Simulation summary

| Crystal | Symmetry | Case | Theory | Result |
|---|---|---|---|---|
| delafossite CoAgO2 | R-3m | temperature: 300 | Boltzmann equation in r²SCAN+U | average lattice thermal conductivity at room temperature from the Boltzmann transport equation with r2SCAN+U 79.05 W m⁻¹ K⁻¹ |
| Mn2CaAs2 | P6_3/mmc | - | HSE06 | theoretical electronic band gap 0.72 eV |